Relaxed structures from a DFT study of the aqueous cleavage of the Si-Ge bond of Si(GeH3)3-GeH3 (a cluster model of SiGe) by HF2⁻ with NH4⁺; 3 further explicit waters, its parts already together

They can include metastable forms and fragments. Learned potentials proposed many of the starting structures.

The reactants' complex (2 F, 4 Ge, 23 H, 1 N, 3 O and 1 Si atoms, singlet), relaxed in B3LYP-D4 in a continuum of water:
34
pbc="F F F"
Ge 0.887 -2.962 -0.603
Si 1.97 -0.907 -0.036
Ge 2.235 0.39 -2.029
Ge 4.118 -1.352 0.914
Ge 0.632 0.253 1.57
F -3.769 1.786 1.599
F -3.701 -0.084 0.259
N -1.804 0.239 -1.66
O -2.552 -2.276 1.341
O -0.605 2.715 -1.115
O -1.603 3.392 1.351
H -0.43 -2.684 -1.361
H 0.543 -3.778 0.662
H 1.782 -3.833 -1.51
H 2.456 1.881 -1.69
H 3.451 -0.101 -2.843
H 0.986 0.288 -2.93
H 5.009 -2.121 -0.085
H 4.837 -0.037 1.285
H 3.984 -2.203 2.195
H 1.128 1.702 1.767
H -0.846 0.3 1.145
H 0.712 -0.468 2.934
H -1.151 -0.55 -1.614
H -2.56 0.105 -0.947
H -1.294 1.137 -1.468
H -2.215 0.272 -2.599
H -3.74 0.917 0.982
H -1.6 -2.097 1.314
H -2.963 -1.466 0.961
H -0.929 2.978 -0.216
H 0.361 2.688 -1.039
H -0.947 3.074 1.991
H -2.381 2.802 1.476

The products' complex (2 F, 4 Ge, 23 H, 1 N, 3 O and 1 Si atoms, singlet), relaxed in B3LYP-D4 in a continuum of water:
34
pbc="F F F"
Ge 0.929 -0.937 -1.188
Si -0.214 0.98 -2.058
Ge -1.342 2.47 -0.561
Ge -1.491 0.488 -4.027
Ge 2.985 1.9 0.893
F 1.047 1.919 -2.634
F -2.02 -1.188 1.368
N -0.172 0.073 2.716
O 1.445 -2.276 2.961
O -2.343 -0.454 -1.085
O -0.568 -3.347 1.422
H 1.225 -0.816 0.317
H 2.285 -1.077 -1.918
H 0.13 -2.234 -1.425
H -1.476 1.915 0.868
H -2.762 2.77 -1.087
H -0.579 3.812 -0.481
H -0.72 0.92 -5.296
H -2.844 1.231 -4.02
H -1.783 -1.023 -4.142
H 3.236 0.806 1.945
H 3.424 1.395 -0.49
H 3.789 3.161 1.262
H -1.157 -2.541 1.37
H -0.513 0.459 3.6
H -0.972 -0.371 2.167
H 0.253 0.825 2.164
H 0.537 -0.669 2.9
H 2.246 -2.201 2.419
H 0.787 -2.738 2.381
H -2.213 -0.736 -0.134
H -2.385 -1.284 -1.582
H -0.248 -3.472 0.515
H 1.487 2.243 0.861

An intermediate (2 F, 4 Ge, 23 H, 1 N, 3 O and 1 Si atoms, singlet), relaxed in B3LYP-D4 in a continuum of water:
34
pbc="F F F"
Ge 0.341 -3.998 1.151
Si 0.555 -1.668 0.641
Ge 1.978 -1.009 -1.169
Ge -0.624 -0.075 1.985
Ge 2.557 -1.5 2.24
F -3.551 1.391 -1.012
F -0.922 -1.786 -0.531
N -2.003 3.192 0.429
O -1.972 0.002 -2.101
O 0.052 1.589 -3.023
O 0.565 2.661 -0.511
H 1.598 -4.775 0.688
H -0.882 -4.703 0.51
H 0.237 -4.22 2.68
H 2.544 0.415 -0.949
H 1.321 -1.021 -2.573
H 3.207 -1.949 -1.247
H -2.003 0.365 1.437
H 0.211 1.213 2.195
H -0.872 -0.657 3.399
H 3.342 -0.144 2.209
H 3.701 -2.551 2.034
H 2.232 -1.658 3.765
H -2.834 0.755 -1.493
H -2.258 4.167 0.241
H -2.651 2.552 -0.078
H -1.018 3.008 0.105
H -2.071 3.014 1.436
H -1.554 -0.659 -1.483
H -1.237 0.562 -2.456
H 0.774 1.046 -3.378
H -0.174 2.215 -3.73
H 0.967 1.942 0.003
H 0.445 2.285 -1.413

An intermediate (2 F, 4 Ge, 23 H, 1 N, 3 O and 1 Si atoms, singlet), relaxed in B3LYP-D4 in a continuum of water:
34
pbc="F F F"
Ge 1.819 3.373 -1.716
Si 0.186 1.69 -2.218
Ge -1.396 1.24 -0.472
Ge 1.06 -0.27 -3.289
Ge 2.16 -0.015 0.665
F -0.759 2.404 -3.403
F -1.123 -2.043 2.842
N -0.63 0.535 3.231
O -1.045 -3.121 -0.724
O -2.998 -2.168 0.937
O 0.559 -2.786 1.278
H 1.569 4.622 -2.596
H 3.248 2.871 -1.999
H 1.739 3.809 -0.239
H -1.439 2.395 0.552
H -1.062 -0.055 0.285
H -2.81 1.094 -1.081
H 2.601 -0.238 -3.346
H 0.527 -0.368 -4.738
H 0.643 -1.555 -2.547
H 1.588 0.692 -0.664
H 1.679 1.178 1.624
H 3.643 0.544 0.49
H -0.155 -2.466 2.006
H -1.414 1.104 2.892
H -0.848 -0.493 3.098
H 0.215 0.779 2.688
H -0.469 0.741 4.222
H -0.838 -2.476 -1.42
H -1.837 -2.757 -0.249
H -3.207 -1.256 0.683
H -2.369 -2.08 1.696
H 0.007 -2.945 0.43
H 1.157 -1.977 1.083

An intermediate (2 F, 4 Ge, 23 H, 1 N, 3 O and 1 Si atoms, singlet), relaxed in B3LYP-D4 in a continuum of water:
34
pbc="F F F"
Ge 0.113 0.226 2.797
Si -1.443 -0.603 1.167
Ge -0.783 -1.072 -1.096
Ge -2.864 -2.321 2.066
Ge 1.496 -3.047 1.273
F -2.452 0.725 0.973
F 3.025 -0.631 0.279
N 1.992 1.812 -0.501
O -0.73 2.679 -0.296
O -0.999 2.201 -3.041
O 1.757 1.869 -3.34
H 0.78 -0.907 3.596
H 1.206 1.124 2.194
H -0.717 1.086 3.779
H -0.661 -2.589 -1.331
H -1.912 -0.536 -2.007
H 0.531 -0.399 -1.52
H -4.292 -1.755 2.237
H -2.936 -3.538 1.123
H -2.364 -2.795 3.444
H 1.408 -4.353 0.393
H 1.88 -3.671 2.668
H -0.052 -2.825 1.529
H 2.441 -1.553 0.65
H 2.6 2.531 -0.098
H 2.296 0.875 -0.161
H 1.005 2.012 -0.237
H 2.05 1.848 -1.542
H -0.91 2.545 -1.253
H -1.443 2.202 0.16
H -1.472 1.362 -3.169
H -1.465 2.844 -3.599
H 0.784 2.02 -3.336
H 2.13 2.633 -3.803
